When the reaction Si-CH3 + H2 → Si-H + CH4 of one molecule with one Si-CH3 bond in a-SiCN:H with 39 at.% H (modeled as Si36N22C28H54) (at a representative 1.88 Å Si–C bond, with the attacked Si coordinated by 4 C, and the leaving C by 3 H and 1 Si at 107°, 113° and 115° to that bond) is calculated with rev-vdW-DF2 on r²SCAN+rVV10 geometries (remark: not checked against measurements; the glass is a bond-switching model), the E(pre-reaction complex) − E(empty glass) − E(free molecule) is -0.15 eV.

When the reaction P=O + NH3 → P(NH2)-OH of one molecule with one P=O bond in phosphosilicate glass with one P to eight Si (modelled as Si32P4O74) (at one 1.46 Å bond picked as typical, with the attacked P bonded to O at 1.46, O at 1.55, O at 1.57 and O at 1.58 Å, and the double bond's O to 1 P) is calculated with PBE0-D3(BJ) on r²SCAN+rVV10 geometries (remark: not checked against measurements; the glass is a bond-switching model; other bonds change too), the E(pre-reaction complex) − E(empty glass) − E(free molecule) is -0.10 eV.